DFT results

| crystal | space group | theory | energy of formation [eV/atom] |
|---|---|---|---|
| NaPu₂F₇ (sodium plutonium fluoride) | R3̄m | r²SCAN | -3.9 |
| Ni₆Cu₂N (nickel copper nitride) | Fm3̄m | r²SCAN | 0.0 |